DFT results

A C atom (in C2H5Zn; bonded to 3 H and C) of reacted ZnEt2 (split into C2H5Zn (on N) and C2H5 (on Si)) on pristine β-Si3N4(10-10) (coverage = 0.76/nm2) was studied in r2SCAN+rVV10 (remark: other products may be lower), where its shortest bond length C-H equals 1.09 Å, its longest bond length C-H equals 1.10 Å, its bond length C-C equals 1.53 Å and its height above the adsorbate-free surface's top heavy atom equals 3.3 Å.